formula & space group & system & theory & nearest-neighbour Pd–P distance, charge state +1 [Å] & nearest-neighbour Pd–P distance, charge state 0 [Å] \\
\hline
zinc blende gallium monophosphide & F4̄3m & interstitial palladium atom & HSE06 & 2.38 & 2.39 \\